When an O atom (bonded to 2 In, 1 Ga and 1 Zn at 1.96 to 2.20 Å) in amorphous InGaZnO4 (defect-free, quenched sample 7) is calculated with LAK on r2SCAN geometries (remark: such values missed their lab check; a learned potential made the glass), the ¹⁷O C_Q is -3.04 MHz.

When an O atom (bonded to 2 Ga and 1 Zn at 1.84 to 1.93 Å) in amorphous In-Ga-Zn oxide (In:Ga:Zn = 1:3:2) (defect-free, quenched sample 4) is calculated with HSE06 on r2SCAN geometries (remark: such values missed their lab check; a learned potential made the glass), the ¹⁷O C_Q is 4.92 MHz.

We ran r2SCAN on an O atom (bonded to 3 In; 2.60 Å from the defect) at an O vacancy holding two H (charge 0; as two H on metals; the missing O was bonded to 3 In; nearest metals In at 2.0 Å, In at 2.2 Å, In at 2.3 Å, Ga at 3.0 Å and Zn at 3.1 Å) in amorphous mixed oxide of indium, gallium and zinc in the atomic proportions 4:2:3 (remark: such values missed their lab check; a learned potential made the glass) and found that its ¹⁷O C_Q is 5.39 MHz and its η<sub>Q</sub> is 0.39.